Calculated properties

With B3LYP-D4/C-PCM with no outer waters, we obtain for the aqueous [Cr(C6H4O2)2(H2O)2]⁻ ion (octahedral, quartet, ligand bound by 4 phenolic O; ligand, in any protonation state: catecholate) a shortest bond length from Cr to the ligand's phenolic O of 1.938 Å, a longest bond length from Cr to the ligand's phenolic O of 1.962 Å, a distance from Cr to the nearest coordinated water oxygen of 2.112 Å and a longest Cr–O(aqua) distance of 2.121 Å.